Simulation summary

formula & system & theory & remark & Xe 3d5/2 binding energy (referenced to the vacuum level of the adsorbate-free surface, calibrated to one measured line) [eV] \\
\hline
clean GaAs(110) & Xe atom (no bond to the surface) of reacted XeF2 (split into Xe (with no bond to the surface), F (on Ga) and F (on As)), adsorbed at a surface density of 0.74 × 10¹⁴ per cm² & r²SCAN ΔSCF on r²SCAN+rVV10 geometries & its lab check passed, but had no case like this; other products may be lower & 675.17 \\